Compound; Case; Functional; Remark; Result
crystalline Os₃(CO)₁₀H₂; molecular crystal, space group P1̄, Z = 2 in the primitive cell; r2SCAN+rVV10//rev-vdW-DF2; "the same calculation in rev-vdW-DF2 missed its lab check on differences between like compounds; melting and decomposition are ignored"; "log10 of the vapor pressure in Pa at 0 °C -4.3; log10 of the vapor pressure in Pa at 25 °C -2.4; log10 of the vapor pressure in Pa at 50 °C -0.8; log10 of the vapor pressure in Pa at 100 °C 1.7; T_sub at a vapor pressure of 1 Torr 384 K"
N₂O on the Ru(0001) surface at a trimethylenemethane precoverage of 2.9 nm⁻²; 1.02 nm² cell, tmm: trimethylenemethane; r2SCAN+rVV10//rev-vdW-DF2; the same calculation in rev-vdW-DF2 missed its lab check on clean surfaces; binding energy to the surface (negative if bound) -1.31 eV
initially clean Au(111) after adsorption of 3.4 Cl atoms per nm²; removal of one surface atom as AuCl(g), simulation cell with a 0.87 nm² cross-section parallel to the surface; r2SCAN+rVV10; "not checked against measurements; an upper bound"; minimum removal energy over the sites sampled, any ligands coming from the surface 3.79 eV
(1̄11) surface of monoclinic HfO₂, originally clean, then dosed with 10.7 HBr per nm²; recoil ejection of H3O from the surface, 6.125 eV recoil of H₃O as a whole along the outward surface normal, no covalent bonds to the surface, O 1.57 Å below the highest atom, 1.31 nm² cell, 0 K, single trajectory; r2SCAN molecular dynamics; -; "Δz of H₃O at 50.57 fs 3.54 Å; Δz of H₃O at 58.52 fs 4.01 Å; Δz of H₃O at 68.17 fs 4.56 Å; Δz of H₃O at 76.78 fs 5.02 Å"